compound & symmetry & functional & 600 K intrinsic carrier concentration [per cm³] & 900 K intrinsic carrier concentration [per cm³] \\
\hline
Ba3 N2 Sb2 Sr3 & P6$_3$/mmc, No. 194 & HSE06 with spin–orbit coupling & 1.6e+14 & 2.2e+16 \\